Simulation summary

When HfCl4 adsorbed on bare Mo(110) (1.12 nm² cell) is calculated with r²SCAN+rVV10, the minimum interatomic distance between Hf of the adsorbed molecule and Mo of the substrate surface is 2.73 Å, the minimum interatomic distance between Cl of the adsorbed molecule and Mo of the substrate surface is 2.55 Å, the adsorption-induced elongation of the molecule's longest-stretched Hf-Cl bond is 17 % and the adsorbate net charge from Bader analysis is -1.01 e.